Compound & Theory & Remark & log10 of the desorption rate constant in s⁻¹ at 200 °C & log10 of the desorption rate constant in s⁻¹ at 300 °C & log10 of the desorption rate constant in s⁻¹ at 400 °C \\
\hline
SiCl3CH3 adsorbed on Si-terminated C54-TiSi2(111) & detailed balance with unit sticking on rev-vdW-DF2 & this method missed its lab check on binding energies & 12.5 & 13.1 & 13.4 \\